First-principles data

BaSrMgSbP [Cmc21]
functional: r2SCAN+rVV10
average on-site force constant of Ba: 63 N/m
average on-site force constant of Sr: 77 N/m
average on-site force constant of Mg: 73 N/m
average on-site force constant of Sb: 84 N/m
average on-site force constant of P: 86 N/m